In5PAs2Sb2 [Imm2], substitutional Al impurity at the In site (next to 2 P and 2 Sb), 20% Al by rev-vdW-DF2 → calculated ε(lowest unoccupied) − ε(highest occupied) 0.000 eV
(10-10)-oriented VFeSb surface [P63/mmc], 11.3 Å film by MACE-MPA-0 (machine-learned potential) → E_surf 0.79 J/m²
ordered ZnSe0.125Te0.875 [Cm] by DD-RSH-CAM → calculated widest gap in the density of states around EF 2.210 eV, calculated ε(lowest unoccupied) − ε(highest occupied) 2.210 eV
(110)-oriented La3AuS6 surface [P-1], 3.6 Å film by EV93 → electron affinity (EA) 3.69 eV
K2CN2 (potassium cyanamide) [C2/m], (100) surface, 10.9 Å film by PET-MAD-S 1.6 (machine-learned potential) → E_surf 0.53 J/m²
Ti8Co3Ag [P4/mmm], substitutional Cd impurity at the Ag site, 1 in 4 by r2SCAN (remark: doubtful) → net spin magnetization integrated over the cell 6.239 μ_B
CaLa5 [P4/mmm], (110) surface, 10.3 Å film by r2SCAN+SOC (remark: doubtful: it includes the strain energy of another functional's geometry) → E_surf 0.72 J/m²
(110)-oriented Heusler ScCu2Ga surface [Fm-3m], 10.8 Å film by r2SCAN → D(E) averaged from about 0.2 eV below to about 0.2 eV above EF 0.466 states/eV per atom
ZrPd5Zn4 [P4/mmm] by BEEF-vdW (remark: doubtful: it includes the strain energy of another functional's geometry) → formation energy from the elements -0.54 eV per atom
Hf3Zr2S4Se6 [Cm], sheet, 1 layer by HSE06+D3 → calculated energy gap 1.41 eV
Ti6Rh7Al16 [Fm-3m], neutral antisite Rh on the Ti sublattice, 29-atom cell by r2SCAN → D(E) averaged from about 0.4 eV below to about 0.4 eV above EF 0.440 states/eV per atom
(100)-oriented SnPtO4 surface [Cmmm], 9.8 Å film by HSE06 → E_vac − E_VBM 7.98 eV
Y3Sc2Al3O12 (yttrium scandium aluminum garnet) [Ia-3d] by PBEsol → calculated widest gap in the density of states around EF 4.393 eV, calculated ε(lowest unoccupied) − ε(highest occupied) 4.393 eV; vs lab value: band gap 6.0 eV (garnet, 298 K)
Y3Sc3RuBi2 [P31m], substitutional Pb impurity at the Bi site, 1 in 6 by PBEsol (remark: doubtful: the average over energy may be far from the value at the Fermi level itself, and can even change the other way) → D(E) averaged from about 0.4 eV below to about 0.4 eV above EF 0.941 states/eV per atom
Rb2SbSnH [P21/m] by PBEsol → formation energy from the elements -0.32 eV per atom
SnPt2SSe5 [P3m1], neutral missing Pt atom (next to 3 S and 3 Se), 36-atom cell, from the pure elements by MACE-MPA-0+D3(BJ) (machine-learned potential) → defect formation energy 3.15 eV
(100)-oriented Pd8CuIn2 surface [C2/m], 13.3 Å film by r2SCAN+SOC (remark: doubtful: it includes the strain energy of another functional's geometry) → E_surf 1.44 J/m²
Ti2NbAl3 [P-3m1], (11-20) surface, 4.5 Å film by LDA → calculated energy gap 0.00 eV
Sr8PtBi5 [I-4], neutral Pt-on-Bi antisite (site 1 of 2), 28-atom cell, from the pure elements by HSE06 (remark: doubtful: it includes the strain energy of another functional's geometry) → defect formation energy 0.49 eV
(100)-oriented MgAg2TiS4 surface [I-4], 14.1 Å film by HSE06 → E_vac − E_VBM 6.56 eV
Ti3SiO8 [Pm], neutral missing O atom (site 3 of 8), 24-atom cell by PBEsol → average outward relaxation of the first-neighbor shell around the defect -0.159 Å, max. displacement of host atoms 0.232 Å
half-Heusler HfPtPb [F-43m] by PBEsol → hole conductivity effective mass (directional harmonic mean) 0.260 m_e, isotropic shear modulus μ (Hill approximation) 58.43 GPa, isotropic Young's modulus in the Voigt–Reuss–Hill (VRH) scheme 153.8 GPa, elastic stiffness c11 206.4 GPa, elastic stiffness c12 106.5 GPa
PdAu14In [Amm2], neutral missing Au atom (site 1 of 7), 32-atom cell, from the pure elements by SevenNet-0 (machine-learned potential) → defect formation energy 0.19 eV
K4CdCl6 (potassium hexachlorocadmate) [R-3c], neutral Cd self-interstitial, 44-atom cell by TASK (remark: doubtful) → calculated widest gap in the density of states around EF 3.442 eV
YAgAl [P-6m2] by r2SCAN+D3(BJ)-ATM → V/N 21.4 Å^3/atom
K2PbHfSe4 [P2/m] by r2SCAN → cell parameter a 7.462 Å, lattice parameter b 4.111 Å, unit-cell parameter c 7.870 Å
IrFe4Ru4 [I4/mmm] by HSE06 (remark: doubtful: it includes the strain energy of another functional's geometry) → ΔE_mix vs. I4/mmm IrRu8 and I4/mmm IrFe8 -38.97 meV atom⁻¹
double perovskite Sr2GdRuO6, neutral antisite Sr on the Ru sublattice, 40-atom cell, from the pure elements by SevenNet-l3i5 (machine-learned potential) (remark: not the ground state) → defect formation energy 1.27 eV
SrO2 (strontium peroxide) [Immm] by HSE06 → calculated energy gap 4.29 eV
Rb2LiRhBr6 [P-3m1], (10-10) surface, 12.6 Å film by TM (remark: doubtful: it includes the strain energy of another functional's geometry) → E_surf 0.14 J/m²
HfPd2Cu [P4/mmm] by PBEsol → bulk modulus K 177 GPa
CuAu-ordered CuInS2 [P-4m2], Zn substituting for In, 1 in 8 by r2SCAN → substitution energy -0.06 eV